Simulation summary

ZnIn2Se2S2 in P1, N_Se defect, Wyckoff site 1a, x = 0.13, y = 0.64, z = 0.73; r2SCAN+rVV10 with HSE06 band edges; ZPL (e⁻ capture at q = 0): 1.15 eV; structural relaxation energy after a defect of charge 0 captures an electron: 0.50 eV; mean phonon energy ħω for electron capture at q = 0: 27 meV; lower bound on the Huang–Rhys factor S for electron capture in charge state 0: 18.5; classical barrier for electron capture by multiphonon emission at a center of charge 0: 0.21 eV; PL band maximum ħω_max for radiative capture of a CBM electron in charge state 0: 0.65 eV